Simulation summary

When a neutral vacant chlorine site in ClF4K5 [R-3m] (40 atoms per supercell, pure elements as reference) is calculated with HSE (remark: doubtful: it includes the strain energy of another functional's geometry), the energy of formation is 4.6 eV.
When AlMnMoW [F-43m] is calculated with GGA-PBEsol, the density of states within about 0.4 eV of the Fermi energy is 0.888 states/eV per atom, the spin polarization ratio near the Fermi energy is -21.93 % and the maximum site-projected spin moment is 1.693 μ_B.